formula, space group, case, functional, remark, result
ZrTiS3Se, "P3m1, trigonal", -, rev-vdW-DF2, -, E_f -1.47 eV/atom
ordered In0.5Ga0.5P, "P-4m2, tetragonal", with the lattice vectors of InGaAs2, PET-MAD-S 1.6+D3(BJ) (machine-learned potential), -, G_VRH 37.20 GPa; Young's modulus (Voigt–Reuss–Hill average) 87.70 GPa; C11 99.66 GPa; C12 7.65 GPa; C13 28.08 GPa; C33 82.79 GPa
ordered Sn0.5Ge0.5O2, "Cmmm, orthorhombic", pressurized to 7.5 GPa, DFT-PBE, without LO-TO splitting, highest-frequency Γ mode without LO–TO splitting 802 cm⁻¹
NaBaTiBiO6, F-43m, -, DFT-PBE, -, volume per atom 13.7 A^3/atom
Li2NiW2O8, P-1, -0.5% biaxial strain in the (010) plane, DFT-PBEsol, -, total magnetic moment per atom 0.15 Bohr magnetons per atom
cobalt disilicide, "P6/mmm, hexagonal", -, DFT-PBE, -, density of electronic states g(E) within roughly 0.2 eV on either side of the Fermi level 1.012 states/eV per atom; mean Fermi velocity ⟨v_F⟩ 3.553 10⁵ m/s; energy relative to the fluorite phase 773.6 meV/atom
ordered Ge0.25Si0.75, "Cm, monoclinic", uniaxial strain ε = -0.5% along [100], DFT (LDA), -, hole conductivity effective mass (directional harmonic mean) 0.203 m_0
Zr2S3Te, Pmn21, -1% biaxial strain in the (010) plane, DFT (LDA), -, strain-induced change in total energy 2.394 meV/atom; average in-plane stress (tensile positive) -1.598 GPa